Crystal & Space group & System & Functional & Result \\
\hline
MgAg & R-3m, No. 166 & - & BLYP & DOS within ~0.2 eV of EF 0.303 states/eV per atom \\
SrCu2Sb2 & P4/nmm, No. 129 & (110) facet, t_film = 9.0 Å & r2SCAN & nearest-neighbor distance averaged over all atoms 2.724 Å; extent of the slab's atomic coordinates along the surface normal 7.308 Å; shortest interatomic distance 2.549 Å \\